Calculated properties

- HfZrN (Cmmm): r2SCAN DOS near EF (about ±0.2 eV) 0.411 states/eV per atom